First-principles data

r2SCAN+rVV10 predicts that the reaction [C6H6N]* + MoCl5 → Cl* + [C6H6N]MoCl4 at a full inhibitor layer of aniline (bound by aniline + OH* → C6H6N* + H2O; 2.7 per nm²), less one molecule per cell, on amorphous MoO3 with 4.1 OH per nm² (a model of molybdenum's native oxide) (1.46 nm² cell) (remark: not checked against measurements; a structure isn't fully relaxed; an inhibitor lifts off the surface, over an unknown barrier; from a constrained structure, not a true saddle; its electronic state is in doubt; one patch of a glass that a learned potential made) has a transition-state energy (relative to the separated reactants) of -0.87 eV and an activation barrier (from the adsorbed state) of 1.00 eV.

PBEsol on HSE06 geometries gives a germanium-on-hafnium substitution in monoclinic ordered Hf₀.₅Zr₀.₅O₂ in Pc (polar orthorhombic phase, Hf and Zr in alternate (001) planes, charge +1, spin 1/2, about C1 symmetry, nucleus: O with 1 Ge at 1.89 Å, 1 Zr at 2.39 Å and 1 Hf at 2.60 Å, with the most spin) an isotropic ¹⁷O hyperfine coupling a of -24.2 MHz, an axial ¹⁷O hyperfine coupling b (A∥ = a + 2b) of -81.3 MHz, a quadrupole coupling eQVzz/h of ¹⁷O of -6.82 MHz and a net spin on the atom (in its Voronoi cell) of 0.533 electrons.

PBEsol ΔSCF on r2SCAN geometries gives an Al atom (bonded to 4 O at 1.73 to 1.79 Å; 5.0 Å into the amorphous Al2O3 from the electrode's outer plane) in a stack of TiN(001)/a-Al₂O₃/TiN(001) stack with 5.2 extra O atoms per nm² (remark: atoms' shifts narrowly missed their lab check; one small model of the interface; the stack has a lower, rebuilt form; the oxide's binding energies are probably too high) a core-level Al 2p binding energy (from the Fermi level, calibrated to one measured line) of 75.00 eV.

r2SCAN+rVV10 gives a single Cu adatom on two layers of pseudomorphic Ir on Rh(111) (remark: not checked against measurements; the program warned about an electronic state; the slab's magnetism may be an artefact; the added element's arrangement is assumed) a hopping diffusion barrier in the easiest direction of 0.157 eV.

LAK ΔSCF on r2SCAN geometries predicts that an In atom (with a share of the trapped electrons; neighbours O at 2.12, 2.18, 2.38 and 2.42 Å; nearest metal Ga at 2.64 Å; 2.2 Å from the defect) at an O vacancy holding one H (charge -1; as H on metal; the missing O was bonded to 1 In and 3 Ga; nearest metals Ga at 1.8 Å, Ga at 2.2 Å, In at 2.2 Å, Ga at 2.4 Å and Ga at 3.0 Å) in amorphous indium gallium zinc oxide with an atomic ratio of In:Ga:Zn = 1:3:2 (remark: not checked against measurements; a learned potential made the glass; metals trap two of the electrons, and in HSE06 such forms are almost never as stable as charge +1; includes a lasting rearrangement of the glass; without the cell's charged background, about 0.2 eV higher per unit of positive charge) has a core-level In 3d binding-energy shift (relative to its element's mean in the defect-free film) of -0.28 eV.

HSE06 on r2SCAN+rVV10 geometries predicts that a free-standing (110) film of 8 cation layers cut from cubic (Fm-3m) HfO2 (bare) (remark: not checked against measurements; the film left that phase as it relaxed, and what it became depends on the search) has an excess energy per surface area (mean of both faces, relative to the crystal) of 1.184 J/m², an energy relative to the bulk monoclinic (P21/c) phase of 568.9 meV per cation and a magnitude of the difference between its faces' vacuum levels of 0.00 eV.

LAK predicts that IrGa2 in Cmcm (r2SCAN structure, axes a < c < b) has a ballistic conductance per area (across the (111) plane) of 0.533 ×10¹⁵ S/m².

HSE06 gives a vacancy of Si in zinc-blende SiGe in F-43m (an ordered alloy, charge +1, spin 1/2, about C3v symmetry, nucleus: Ge with 3 Si at 2.40 to 2.42 Å, 3.78 Å from the atom with the most spin, mean of 3 alike) (remark: sensitive to the k-mesh; rough, as it's sensitive to the k-mesh; the isotropic part lacks core polarization) a principal ⁷³Ge hyperfine value (smallest in size) of -19.4 MHz, a principal ⁷³Ge hyperfine value (middle in size) of -19.9 MHz and a principal ⁷³Ge hyperfine value (largest in size) of -25.6 MHz.

HSE06 on r2SCAN geometries gives an O atom (bonded to 2 In and 1 Zn; 3.02 Å from the defect) at an O vacancy holding two H (charge 0; as two H on metals; the missing O was bonded to 4 In; nearest metals In at 2.1 Å, In at 2.2 Å, In at 2.7 Å, In at 3.0 Å and In at 3.5 Å) in amorphous InZnO_x (In/Zn = 2/1) (remark: such values missed their lab check; a learned potential made the glass; the structure isn't a minimum in HSE06) a quadrupole coupling C_Q of ¹⁷O of 5.31 MHz.

r2SCAN+rVV10 gives a surface Si atom (bonded to F and 2 Si, and to F of the adsorbate; 1.4 Å below the adsorbate-free surface's top heavy atom; one of 2 alike) beside reacted XeF2 (split into Xe (with no bond to the surface) and 2 × F (on Si)) on (2×1)-reconstructed Si(100) surface with each dimer atom capped by one F (adsorbate coverage of 0.85 per nm²) (remark: other products may be lower) a bond length Si-F of 1.60 Å, a bond length Si-Si of 2.35 Å and a bond length Si-F (to the adsorbate) of 1.58 Å.

PBEsol ΔSCF on r2SCAN+rVV10 geometries predicts that a C atom (in CH5InN; bonded to 3 H and In) of the adsorbed product of the step N-InMe2* + NH3 → N-InMe(NH2)* + CH4 (earlier: InMe3 binds at N-H and loses Me as CH4) on β-Si3N4(0001) with 6.0 NH2 and 6.0 NH per nm² (coverage 0.67 per nm²) (remark: not checked against measurements; the product may have lower forms) has a core-level C 1s binding-energy shift (relative to C bonded to 3 H and In in gaseous InMe3) of -1.64 eV.

LDA on r2SCAN+rVV10 geometries predicts that a (100)-cut slab of B1-ZnO (Fm-3m) with 6 cationic layers and vacuum on both sides (zero adsorbate coverage) (remark: not checked against measurements) has a surface energy (mean of both faces) of 1.0 J/m², an energy relative to the bulk wurtzite (P63mc) phase of 399.6 meV per cation, an energy of the crystal that it was cut from relative to the bulk wurtzite (P63mc) phase of 216.6 meV per cation and a magnitude of the difference between its faces' vacuum levels of 0.01 eV.